Simulation summary

Within DFT-r2SCAN, the (110) surface of Zr4MnSi [P4/mcc] is found to have a WF of 3.24 eV.
Within DFT-r2SCAN, the (010) surface of HfTi5Cr6Ge6 [P21/m] is found to have a WF of 4.05 eV.
Within DFT-r2SCAN, TiNb4Te2S6(001) surface [P-1] is found to have a WF of 3.93 eV.
YTh2MnC3(110) surface [P4/mmm] was studied in DFT-r2SCAN, where its WF equals 2.94 eV.
MnIrSi(101) surface [Pnma] was studied in DFT-r2SCAN, where its WF equals 4.33 eV.
Within DFT-PBEsol, PrCd3(110) surface [Fm-3m] is found to have a WF of 3.92 eV.
Within DFT-r2SCAN, Fe7CoRh6(3-2-12) surface [R-3] is found to have a WF of 4.73 eV.
ZrTaCo2(100) surface [P2_1/m] (spin polarization neglected) was studied in DFT-PBEsol, where its WF equals 2.87 eV.
Within DFT-r2SCAN, V9InSn2(110) surface [P4/mmm] is found to have a WF of 4.53 eV.
Within r2SCAN+rVV10, Ni2CdPb(110) surface [Fm-3m] (spin polarization neglected) is found to have a WF of 4.42 eV.
Within DFT-r2SCAN, Fe4CoPt2Ga(112) surface [P4/mmm] is found to have a WF of 4.81 eV.
Within DFT-r2SCAN, fluorite-type CoSi2(331) surface [Fm-3m] (spin polarization neglected) is found to have a WF of 4.97 eV. As measured, CoSi2 (Fm-3m) has a work function of 4.4 eV (approximate mid-value of reported values).
The (301) surface of Cr2Mn3H5 [C2/m] was studied in DFT-r2SCAN, where its WF equals 4.19 eV.
Within r2SCAN+rVV10, RhVTe2(110) surface [P2_1/m] is found to have a WF of 4.47 eV.
Within DFT-r2SCAN, CoNiB(131) surface [Fmmm] is found to have a WF of 5.13 eV.
ordered HfTe0.5Se0.5(11-24) surface [P-6m2] was studied in DFT-r2SCAN, where its WF equals 3.17 eV.
The (010) surface of W2Mo2CH2 [Pbam] was studied in DFT-r2SCAN, where its WF equals 3.99 eV.
Ti3Se4(21-30) surface [P6_3/m] was studied in DFT-r2SCAN, where its WF equals 4.77 eV.
Within DFT-r2SCAN, the (110) surface of Y12FeCo4Pb [Immm] is found to have a WF of 3.44 eV.
Ti2BC(0001) surface [P-3m1] was studied in DFT-r2SCAN, where its WF equals 4.68 eV.
YCuAu2(010) surface [Pmmn] was studied in r2SCAN+rVV10, where its WF equals 3.83 eV.
Within DFT-PBEsol, VSn2(011) surface [Fddd] is found to have a WF of 4.24 eV.
The (3-1-21) surface of Fe8Al [R-3] was studied in DFT-r2SCAN, where its WF equals 3.99 eV.
WMn4SiB2(102) surface [I4/mcm] was studied in DFT-r2SCAN, where its WF equals 4.41 eV.